First-principles data

Mn$_2$CoGa (F-43m, no. 216), chromium at the gallium position, site fraction 1/8 by PBEsol (remark: doubtful) => ΔE$_{sub}$ 0.98 eV
GaAl$_3$As$_3$Sb (Amm2, no. 38), tin at the aluminum position (next to 2 As and 2 Sb), site fraction 1/12 by r2SCAN => ΔE$_{sub}$ 1.73 eV
Zr2WTiTe8 (P-1), Ta substituting for Zr, 1 in 6 by OFR2 (remark: doubtful: it includes the strain energy of another functional's geometry) => ΔE$_{sub}$ 1.58 eV
tetradymite-type Sb$_2$SeTe$_2$ (R-3m, no. 166), molybdenum at the antimony position, site fraction 1/14 by HSE06 (remark: doubtful: it includes the strain energy of another functional's geometry) => ΔE$_{sub}$ -0.18 eV
Y$_6$As$_2$PTe$_3$ (P-1, no. 2), chlorine at the tellurium position (site 2 of 2), site fraction 1/9 by PBEsol => ΔE$_{sub}$ -0.07 eV
LaCuO3 (R-3c), Br substituting for Cu, 1 in 8 by r2SCAN-L (remark: doubtful: it includes the strain energy of another functional's geometry) => ΔE$_{sub}$ 3.94 eV
Cd$_2$HgSe$_2$Te (Cm, no. 8), phosphorus at the selenium position (next to 2 Cd and 2 Hg), site fraction 1/12 by vdW-DF2 (remark: doubtful: it includes the strain energy of another functional's geometry) => ΔE$_{sub}$ 1.47 eV
TaNbO$_5$ (C2, no. 5), hydrogen at the oxygen position (site 1 of 6), site fraction 1/20 by PBEsol => ΔE$_{sub}$ 4.82 eV
Y2ZrRh3 (P-3m1), Sr substituting for Y, 1 in 12 by r2SCAN+SOC => ΔE$_{sub}$ 1.59 eV
V$_2$Al$_3$ (P4/m, no. 83), cadmium at the aluminum position (next to 6 Al and 6 V), site fraction 1/18 by LDA (remark: doubtful: it includes the strain energy of another functional's geometry) => ΔE$_{sub}$ 0.88 eV
TaB2 (P-3m1), Mg substituting for Ta, 1 in 18 by PET-OMat-S (machine-learned potential) => ΔE$_{sub}$ 0.63 eV
RuSn$_2$ (I4/mcm, no. 140), platinum at the tin position, site fraction 1/16 by r2SCAN => ΔE$_{sub}$ 0.61 eV
Nb$_5$WC$_3$ (P3m1, no. 156), vanadium at the tungsten position, site fraction 1/4 by PET-OMat-S (machine-learned potential) => ΔE$_{sub}$ -0.51 eV
MgHfIr$_2$ (P4/mmm, no. 123), cadmium at the magnesium position, site fraction 1/8 by rVV10 (remark: doubtful: it includes the strain energy of another functional's geometry) => ΔE$_{sub}$ 1.20 eV
LaRh4Sn6 (I-42m), Pb substituting for Sn (site 1 of 2), 1 in 18 by r2SCAN+SOC (remark: doubtful: it includes the strain energy of another functional's geometry) => ΔE$_{sub}$ 0.64 eV
Zr$_5$NbC$_5$ (C2/m, no. 12), molybdenum at the zirconium position (site 1 of 3), site fraction 1/15 by r2SCAN+D3(BJ)-ATM (remark: doubtful: it includes the strain energy of another functional's geometry) => ΔE$_{sub}$ 1.69 eV
TaSn$_4$S$_7$Se$_3$ (P3m1, no. 156), gallium at the tin position (site 3 of 4), site fraction 1/12 by LDA (remark: doubtful: it includes the strain energy of another functional's geometry) => ΔE$_{sub}$ 0.10 eV
Ca$_4$O$_3$F$_2$ (C2/m, no. 12), nitrogen at the oxygen position (6-fold site), site fraction 1/9 by LDA (remark: doubtful: it includes the strain energy of another functional's geometry) => ΔE$_{sub}$ 5.56 eV
Zr3AlC2 MAX phase (P63/mmc), O substituting for C, 1 in 12 by r2SCAN => ΔE$_{sub}$ -3.59 eV
Cu3VSe4 (P-43m), Zn substituting for Cu, 1 in 12 by r2SCAN => ΔE$_{sub}$ 0.02 eV
YSc2In3N6 (Pmm2), Zn substituting for In (site 1 of 3), 1 in 6 by PBEsol => ΔE$_{sub}$ 1.11 eV
MgCd$_2$S$_2$Te (P3m1, no. 156), iodine at the sulfur position (next to 1 Cd and 3 Mg), site fraction 1/18 by PET-OMAD-S (machine-learned potential) => ΔE$_{sub}$ 0.70 eV
MgHgSi$_2$As$_4$ (I-4, no. 82), antimony at the silicon position (site 2 of 2), site fraction 1/16 by r2SCAN+D3(BJ) (remark: doubtful: the k-mesh, or the interpolation on it, may be too coarse) => ΔE$_{sub}$ 1.57 eV
MAX-phase niobium gallium carbide, germanium at the carbon position, site fraction 1/8 by r2SCAN => ΔE$_{sub}$ 4.17 eV
Sr$_2$Pt$_4$Zn$_3$Ga (C222, no. 21), gold at the zinc position (4-fold site), site fraction 1/9 by r2SCAN+SOC (remark: doubtful: it includes the strain energy of another functional's geometry) => ΔE$_{sub}$ 0.68 eV
Cu$_2$ZnSiSe$_3$Te (Cm, no. 8), magnesium at the copper position, site fraction 1/8 by HSE06 (remark: doubtful: it includes the strain energy of another functional's geometry) => ΔE$_{sub}$ -0.16 eV
c-indium oxide, nickel at the indium position (site 1 of 2), site fraction 1/16 by r2SCAN+rVV10 => ΔE$_{sub}$ 3.30 eV
beta-bismuth tantalate, niobium at the bismuth position (site 1 of 2), site fraction 1/4 by r2SCAN => ΔE$_{sub}$ -1.48 eV
GaBPSb (P3m1), Si substituting for P, 1 in 9 by r2SCAN+SOC (remark: doubtful) => ΔE$_{sub}$ 1.26 eV
Ga$_3$Al$_5$As$_7$Sb (Cm, no. 8), silicon at the gallium position (site 2 of 3), site fraction 1/6 by MACE-MPA-0 (machine-learned potential) => ΔE$_{sub}$ 0.81 eV
Hf$_2$TaPt$_9$ (P4/mmm, no. 123), molybdenum at the hafnium position, site fraction 1/4 by PBEsol => ΔE$_{sub}$ 3.71 eV
SrCuAs (I41md), La substituting for Sr, 1 in 10 by SevenNet-0 (machine-learned potential) => ΔE$_{sub}$ -0.74 eV